Simulation summary

Sc6ReAs2 (P-62m)
functional: the RPA on formation and cohesion (on r2SCAN's orbitals)
E_coh (RPA): 4.89 eV per atom

Sr3(AsO4)2 (R-3m)
functional: the RPA on formation and cohesion (on r2SCAN's orbitals)
E_coh (RPA): 4.91 eV per atom

antiperovskite Mn3CuN (Pm-3m)
functional: the RPA on formation and cohesion (on r2SCAN's orbitals)
E_coh (RPA): 3.29 eV per atom

SnS6 (P-1)
functional: the RPA on formation and cohesion (on r2SCAN's orbitals)
E_coh (RPA): 3.01 eV per atom

alpha-aluminum sulfide
functional: the RPA on formation and cohesion (on r2SCAN's orbitals)
E_coh (RPA): 4.27 eV per atom
RPA energy of formation ΔEf: -1.34 eV per atom
lab value: cohesive energy 4.59 eV per atom (heats of formation), formation enthalpy -172.9 kcal/mol (298 K, combustion microbomb calorimetry)

orthorhombic I (Cmce)
functional: the RPA on formation and cohesion (on r2SCAN's orbitals)
E_coh (RPA): 1.18 eV per atom
RPA energy of formation ΔEf: 0.00 eV per atom
lab value: cohesive energy 1.11 eV per atom (0 K)

zirconium monotelluride (I41md, no. 109)
functional: the RPA on formation and cohesion (on r2SCAN's orbitals)
E_coh (RPA): 5.13 eV per atom

lithium hexafluoroarsenate (R-3, no. 148)
functional: the RPA on formation and cohesion (on r2SCAN's orbitals)
E_coh (RPA): 3.64 eV per atom